Computed values

Pd/Ag(100), single adatom at a close-packed step | transition-state theory on PBEsol with r2SCAN+rVV10's prefactor (remark: the same calculation in r2SCAN+rVV10 missed its lab check on barriers) | downhill hop rate across the step edge, per path, 25 °C 2.2e-08 s⁻¹ | downhill hop rate across the step edge, per path, 100 °C 0.00025 s⁻¹ | downhill hop rate across the step edge, per path, 250 °C 10 s⁻¹ | downhill hop rate across the step edge, per path, 400 °C 3700 s⁻¹
isolated Ag atom adsorbed at the B-type ledge of Au(111) (triangular microfacet geometry) | transition-state theory on RPBE with r2SCAN+rVV10's prefactor (remark: the same calculation in r2SCAN+rVV10 missed its lab check on barriers) | downhill hop rate across the step edge, per path, 25 °C 2.3e+08 s⁻¹ | downhill hop rate across the step edge, per path, 100 °C 1.4e+09 s⁻¹ | downhill hop rate across the step edge, per path, 250 °C 1e+10 s⁻¹ | downhill hop rate across the step edge, per path, 400 °C 3.2e+10 s⁻¹
a single Ag adatom at a close-packed step of Pt(100) | transition-state theory on PBEsol with r2SCAN+rVV10's prefactor (remark: the same calculation in r2SCAN+rVV10 missed its lab check on barriers) | downhill hop rate across the step edge, per path, 25 °C 10 s⁻¹ | downhill hop rate across the step edge, per path, 100 °C 2000 s⁻¹ | downhill hop rate across the step edge, per path, 250 °C 800000 s⁻¹ | downhill hop rate across the step edge, per path, 400 °C 2.2e+07 s⁻¹
single Fe adatom at a type-A step edge (square microfacet) of Hf(0001) | transition-state theory on PBEsol (remark: the same calculation in r2SCAN+rVV10 missed its lab check on barriers; functionals disagree on its spin; the prefactor is assumed, and may be tenfold off) | downhill hop rate across the step edge, per path, 25 °C 1.6e+06 s⁻¹ | downhill hop rate across the step edge, per path, 100 °C 3.5e+07 s⁻¹ | downhill hop rate across the step edge, per path, 250 °C 1.2e+09 s⁻¹ | downhill hop rate across the step edge, per path, 400 °C 8.3e+09 s⁻¹
isolated Mg atom adsorbed at the B-type ledge of Al(111) (triangular microfacet geometry) | transition-state theory on r2SCAN+rVV10 (remark: this method missed its lab check on barriers; only a scale, as the barrier is under 3 kT) | downhill hop rate across the step edge, per path, 400 °C 1.3e+11 s⁻¹
single Zn adatom at a type-A step edge (square microfacet) of Ni(111) | transition-state theory on r2SCAN+rVV10 with RPBE's prefactor (remark: this method missed its lab check on barriers) | downhill hop rate across the step edge, per path, 25 °C 2.6e+07 s⁻¹ | downhill hop rate across the step edge, per path, 100 °C 2.4e+08 s⁻¹ | downhill hop rate across the step edge, per path, 250 °C 3.1e+09 s⁻¹ | downhill hop rate across the step edge, per path, 400 °C 1.3e+10 s⁻¹
a single Nb adatom at a close-packed step of Mo(110) | transition-state theory on r2SCAN+rVV10 (remark: this method missed its lab check on barriers; the slab's magnetism may be an artefact) | downhill hop rate across the step edge, per path, 25 °C 1e-14 s⁻¹ | downhill hop rate across the step edge, per path, 100 °C 2.1e-09 s⁻¹ | downhill hop rate across the step edge, per path, 250 °C 0.0024 s⁻¹ | downhill hop rate across the step edge, per path, 400 °C 5.4 s⁻¹
single Pt adatom at a type-A step edge (square microfacet) of Pd(111) | transition-state theory on RPBE with PBEsol's prefactor (remark: the same calculation in r2SCAN+rVV10 missed its lab check on barriers; the adatom is metastable, as it's lower once it enters or rearranges the surface; the slab's magnetism may be an artefact) | downhill hop rate across the step edge, per path, 25 °C 300 s⁻¹ | downhill hop rate across the step edge, per path, 100 °C 28000 s⁻¹ | downhill hop rate across the step edge, per path, 250 °C 4.7e+06 s⁻¹ | downhill hop rate across the step edge, per path, 400 °C 8.2e+07 s⁻¹